Computed values

| Compound | Symmetry | Method | Bulk modulus [GPa] |
|---|---|---|---|
| orthorhombic K$_2$Se$_3$ (potassium triselenide) | #64 | r2SCAN | 31 |